DFT results

crystal & symmetry & case & functional & remark & result \\
\hline
Al$_{3}$NiTi & Cmcm & - & AM05 & doubtful: it includes the strain energy of another functional's geometry & heat of formation -0.29 eV/atom \\
L10 FeNi(1 1 0) surface & - & thickness t = 10.5 Å & PBEsol & - & average distance from each atom to its closest neighbor 2.454 Å; slab thickness d between the centres of the outermost atoms 8.765 Å; minimum atomic pair distance r$_{min}$ 2.428 Å \\
Ag$_{4}$Au$_{5}$(1 0 0) surface & I4/mmm & thickness t = 17.3 Å & r²SCAN & doubtful & density of states N(E) averaged over approximately E$_{F}$ ± 0.2 eV 0.317 states/eV per atom \\
TaW4Mo & P21/m & neutral W-on-Ta antisite, 24-atom cell, from the pure elements & HSE06 & doubtful: it includes the strain energy of another functional's geometry & formation energy 0.50 eV \\